Simulation summary

DFT (r2SCAN) gives the (041) surface of SrCu4Si2 in Cmmm a workfunction of 3.65 eV.
DFT (r2SCAN) predicts that the (120) surface of NbMoC in Fdd2 has a workfunction of 4.36 eV.
DFT (r2SCAN) gives the (001) surface of Ba8La in I4/mmm a workfunction of 2.30 eV.
DFT (r2SCAN) gives the (110) surface of Mn-Fe compound Mn₃Fe in Pmmm a workfunction of 4.53 eV.
DFT (r2SCAN) predicts that the (11-22) surface of AlB2-type yttrium diboride has a workfunction of 3.02 eV.
r2SCAN+rVV10 gives the (10-12) surface of Ge₂Te₃ in P-31m a workfunction of 4.80 eV.
DFT-PBEsol gives the (001) surface of barium niobium oxide Ba₄Nb₂₅O₄₀ in P2/m a workfunction of 4.44 eV.
DFT (r2SCAN) predicts that the (010) surface of Co3Ga2Ge in Cmmm has a workfunction of 4.72 eV.